{"compound": "LiInO2 (lithium indium oxide)", "space_group": "#92", "method": "r²SCAN", "mean atomic volume [Å^3/atom]": 13}
{"compound": "ferruccite (NaBF4)", "space_group": "Cmcm", "method": "DD-r²SCANH", "theoretical band-gap energy [eV]": 15.5}
{"compound": "CsInF3", "space_group": "#225", "method": "r²SCAN", "volumetric mass density [g/cm^3]": 4.89, "E_hull (compound itself excluded from the hull) [meV atom⁻¹]": 43, "energy of cohesion [eV/atom]": 3.87}
{"compound": "Rb2LuCl5", "space_group": "#70", "method": "PBE", "net spin moment [μB per atom]": 0.0}
{"compound": "Sr2SeI2", "space_group": "#164", "method": "r²SCAN+rVV10", "E_f [eV/atom]": -2.1}
{"compound": "Ca2TiF6", "space_group": "#71", "method": "r²SCAN", "volumetric mass density [g/cm^3]": 3.52, "energy of cohesion [eV/atom]": 5.46}
{"compound": "NaAgF4", "space_group": "#12", "method": "diffusion Monte Carlo on cohesion (with LDA's fixed nodes)", "cohesive energy E_coh from diffusion quantum Monte Carlo [eV/atom]": 2.84}
{"compound": "Na5Mn4O10", "space_group": "#1", "method": "r²SCAN+U", "theoretical smallest direct band-gap energy E_g,dir [eV]": 2.01}